AuCu3-type LuPt3 | DFT (PBE) | bulk modulus 183 GPa
Pr3Ni4Ge4 (Immm) | DFT (PBE) | bulk modulus 100 GPa